Computed values

When substitutional gallium on the silicon site (next to 1 Si) in Ba5Si3 (space group P4/ncc) (1 in 12) is calculated with MACE-MPA-0 (machine-learned potential), the substitution energy is 0.14 eV.

When MgCdZnTe3 (space group P63mc) is calculated with PBEsol, the volume is 31.8 Å³ per atom.